{"compound": "Cd5S4Se (11-20)", "space_group": "R-3m", "system": "5.8 Å film", "method": "MACE-MPA-0 (machine-learned potential)", "E_surf [J m⁻²]": 0.56}
{"compound": "Mg2Rh5CoB2", "space_group": "P4/mbm", "method": "r2SCAN", "a-axis length [Å]": 9.312, "unit cell dimension c [Å]": 2.901}